First-principles data

Within optB88-vdW//rev-vdW-DF2, NbCl5/Si-terminated NbSi2(10-12) with an Nb precoverage of 16.9 nm⁻² (1.53 nm² cell) (remark: the same calculation in rev-vdW-DF2 missed its lab check on clean surfaces; the surface itself rearranges; the layer rearranges into a lower form than its reference; an adsorbed state may be short-lived; it may split as it lands; the layer is metastable) is found to have an adsorption energy (negative values indicate binding) of -6.81 eV.
CH3CHCHN(CH3)CH3 adsorbed on Al-terminated Ni2Al3(10-11) was studied in RPBE//rev-vdW-DF2 (remark: the same calculation in rev-vdW-DF2 missed its lab check), where its adsorption energy (negative values indicate binding) equals -0.93 eV and its reaction energy to form it from the gases CH4, NH3 and H2 equals 4.85 eV.
GeH4 adsorbed on aminated monoclinic HfO2(001), with 3.8 bridging NH2 and 3.8 bridging OH per nm² (coverage 0.95 per nm², intact) was studied in ωB97M-V//r²SCAN+rVV10 (remark: not checked against measurements; the surface is metastable, as it has a lower form), where its E_ads (negative for stable adsorption) equals -0.37 eV.
SiH2Cl2 adsorbed on Pt(111), with a quarter layer of O in fcc hollows (2×2) (coverage 0.94 per nm², intact) was studied in r²SCAN+rVV10 (remark: not checked against measurements; at best metastable, as a reacted form is lower in r2SCAN+rVV10), where its E_ads (negative for stable adsorption) equals -0.73 eV.
AlCl3 on Al/Ni-terminated NiAl(110) with preadsorbed Cp (3.7 nm⁻²) (1.64 nm² cell) was studied in r²SCAN+rVV10//rev-vdW-DF2 (remark: the same calculation in rev-vdW-DF2 missed its lab check on clean surfaces; an adsorbed state may be short-lived), where its adsorption energy (negative values indicate binding) equals -1.29 eV.
Within rev-vdW-DF2, MoO2Cl2/ZrN(100), clean surface (coverage 0.73 per nm², intact) (remark: the same calculation in r2SCAN+rVV10 missed its lab check) is found to have an E_ads (negative for stable adsorption) of -5.78 eV.
O3 adsorbed on Ru(10-15) precovered with 1.2 dmpd per nm² (1.69 nm² cell, dmpd: 2,4-dimethylpentadienyl) was studied in r²SCAN+rVV10//rev-vdW-DF2 (remark: the same calculation in rev-vdW-DF2 missed its lab check on clean surfaces; an adsorbed state may be short-lived; it may split as it lands), where its adsorption energy (negative values indicate binding) equals -4.39 eV.
Within optB88-vdW//rev-vdW-DF2, TaF5 adsorbed on the N(CH3)2-precovered Si-terminated TaSi2(10-12) surface (3.9 N(CH3)2/nm²) (1.53 nm² cell) (remark: the same calculation in rev-vdW-DF2 missed its lab check on clean surfaces) is found to have an adsorption energy (negative values indicate binding) of -0.46 eV.